Computed values

r2SCAN+rVV10 run on D022 NbAl3 finished: total magnetic moment per atom = 0.0 μ_B/atom
r2SCAN run on NiIr3Si2 (space group P-4m2), (111) surface, spin polarisation off finished: work function = 5.2 eV